Computed values

With rev-vdW-DF2, for its lowest face, we obtain for D023 Al₃Hf (I4/mmm) a surface energy of 1.57 J/m² and a work function of 4.46 eV.

With r2SCAN, for its lowest face, we obtain for rhombohedral Al₃Ca₂Ge (R3̄m) a surface energy of 0.82 J/m² and a work function of 2.89 eV.

Calculations on tetragonal Ag₃Ba₂Bi₄Li (P4̄m2) with r2SCAN, for its lowest face yield a surface energy of 0.47 J/m² and a work function of 3.93 eV.

Calculations on FePtO4 (Cmmm) with r2SCAN+U, for its lowest face yield a surface energy of 0.59 J/m² and a work function of 6.93 eV.

With r2SCAN+U, for its lowest face, we obtain for ilmenite-type GeMnO₃ a surface energy of 0.81 J/m² and an ionisation energy of the face of 4.53 eV.

Calculations on D022 Ga₃Ta with vdW-DF-cx, for its lowest face yield a surface energy of 1.45 J/m² and a work function of 4.52 eV.

Calculations on orthorhombic O₆Rh₂Te (Pnnm) with r2SCAN+U, for its lowest face yield a surface energy of 1.04 J/m² and an ionisation energy of the face of 6.44 eV.